Calculated properties

Zn5Te4S [R3m, #160]
functional: r2SCAN meta-GGA
enthalpy of formation: -0.6 eV per atom

Cu2MgGeTe4 [I-42m, #121]
functional: r2SCAN+rVV10
enthalpy of formation: -0.3 eV per atom

InSb3Te6 [P2_1/m, #11]
functional: r2SCAN+rVV10
enthalpy of formation: -0.2 eV per atom

Th2C [R-3m, #166]
functional: r2SCAN meta-GGA
enthalpy of formation: -0.3 eV per atom

Bi2O2(BO3) [Cmc2_1, #36]
functional: r2SCAN+rVV10
enthalpy of formation: -1.6 eV per atom

Hf2Zr2C3 [C2/c, #15]
functional: r2SCAN meta-GGA
enthalpy of formation: -1.0 eV per atom

Li3TaO4 [P2/c, #13]
functional: r2SCANh
enthalpy of formation: -2.7 eV per atom

langasite Ba3Fe3TaSi2O14
functional: r2SCAN meta-GGA
enthalpy of formation: -2.8 eV per atom

B3 MgSe
functional: r2SCAN+rVV10
enthalpy of formation: -1.5 eV per atom
expt.: MgSe (NaCl type (B1), Fm-3m): formation enthalpy -1.41 eV/atom (298 K)

ZrWTc2 [Fm-3m, #225]
functional: r2SCAN meta-GGA
enthalpy of formation: -0.3 eV per atom

CaLaPt8B2 [P6/mmm, #191]
functional: r2SCAN meta-GGA
enthalpy of formation: -0.9 eV per atom

Mg2CrGa3 [Cmcm, #63]
functional: r2SCAN meta-GGA
enthalpy of formation: -0.2 eV per atom

Mg2V4O9 [C2/c, #15]
functional: HSE06 hybrid DFT
enthalpy of formation: -2.7 eV per atom

ScHfRh2 [Fm-3m, #225]
functional: r2SCAN meta-GGA
enthalpy of formation: -1.0 eV per atom

Tm3NiRhIn4 [P-6, #174]
functional: r2SCAN+rVV10
enthalpy of formation: -0.7 eV per atom

CsPN2 [C2/c, #15]
functional: rev-vdW-DF2
enthalpy of formation: -0.6 eV per atom

CuMnGaS3 [I-42d, #122]
functional: r2SCAN meta-GGA
enthalpy of formation: -0.8 eV per atom

Sm3MnAlS7 [P6_3, #173]
functional: r2SCAN meta-GGA
enthalpy of formation: -2.0 eV per atom

Sc3Ga3Al [C2/m, #12]
functional: r2SCAN meta-GGA
enthalpy of formation: -0.6 eV per atom

TiMn2GaC2 [P6_3/mmc, #194]
functional: r2SCAN meta-GGA
enthalpy of formation: -0.4 eV per atom

Li3MgAu2 [C2/m, #12]
functional: r2SCAN meta-GGA
enthalpy of formation: -0.5 eV per atom

Cu2B2SeS3 [C2, #5]
functional: r2SCAN meta-GGA
enthalpy of formation: -0.4 eV per atom

Ca3TeSe2 [Immm, #71]
functional: r2SCAN+rVV10
enthalpy of formation: -2.2 eV per atom

Cu4TiS4 [I-42m, #121]
functional: r2SCANh
enthalpy of formation: -0.8 eV per atom

CdZn2Te3 [Imm2, #44]
functional: r2SCAN+rVV10
enthalpy of formation: -0.5 eV per atom

PtSbTe [P2_13, #198]
functional: rev-vdW-DF2
enthalpy of formation: -0.4 eV per atom

Ca5Au3 [I4/mcm, #140]
functional: r2SCAN meta-GGA
enthalpy of formation: -0.7 eV per atom

CaRhSn2 [Cmcm, #63]
functional: r2SCAN meta-GGA
enthalpy of formation: -0.7 eV per atom

Y2SnSe [I4_1/amd, #141]
functional: r2SCAN+rVV10
enthalpy of formation: -1.5 eV per atom

Li2BaPt [Pmmn, #59]
functional: r2SCAN meta-GGA
enthalpy of formation: -0.5 eV per atom

KIn2Sb2 [C2/m, #12]
functional: r2SCAN+rVV10
enthalpy of formation: -0.3 eV per atom

Nb2BN [Cmcm, #63]
functional: r2SCAN meta-GGA
enthalpy of formation: -1.1 eV per atom